Task: estimate the r2SCAN result for BaO12Sr3Zr4 (Pm, No. 6).
Answer: net spin moment 0.00 Bohr magnetons per atom

Q: What does r2SCAN give for AuLa2Rh (P2_1/m, No. 11)?
A: The net spin moment is 0.00 Bohr magnetons per atom.

Task: estimate the r2SCAN result for Ca2Li3O6Sb (Fddd, No. 70).
Answer: net spin moment 0.00 Bohr magnetons per atom

Task: estimate the r2SCAN+rVV10 result for Ag3Ba4Li (Pmm2, No. 25).
Answer: net spin moment 0.00 Bohr magnetons per atom

Task: estimate the r2SCAN result for SrFeN2 (P-1).
Answer: net spin moment 0.00 Bohr magnetons per atom

Task: estimate the r2SCAN+D4 result for As2O6S (P2_12_12, No. 18).
Answer: net spin moment 0.00 Bohr magnetons per atom

Task: estimate the r2SCAN+rVV10 result for Pb3Se4Tl (Cmmm, No. 65).
Answer: net spin moment 0.00 Bohr magnetons per atom

Task: estimate the r2SCAN result for SrPd2As2 (I4/mmm).
Answer: net spin moment 0.00 Bohr magnetons per atom

Task: estimate the r2SCAN+rVV10 result for AgCuIn2Se4 (I-4, No. 82).
Answer: net spin moment 0.00 Bohr magnetons per atom

Task: estimate the r2SCAN result for Cu2Li5Ni3O10 (P-1, No. 2).
Answer: net spin moment 0.00 Bohr magnetons per atom

Task: estimate the HSE06 result for Mg3CdO4 (Cmmm).
Answer: net spin moment 0.00 Bohr magnetons per atom

Task: estimate the optB86b-vdW result for YAlC (Cmcm).
Answer: net spin moment 0.00 Bohr magnetons per atom

Q: What does r2SCAN give for ScRu4Sn3 (I4/mmm)?
A: The net spin moment is 0.00 Bohr magnetons per atom.

Task: estimate the r2SCAN+rVV10 result for BiLa4Te7 (P-4m2, No. 115).
Answer: net spin moment 0.00 Bohr magnetons per atom

Q: What does r2SCAN give for AuCu3-type Sn3U?
A: The net spin moment is 0.00 Bohr magnetons per atom.

Q: What does r2SCAN give for MnSn2 (I4/mcm, No. 140)?
A: The net spin moment is 0.00 Bohr magnetons per atom.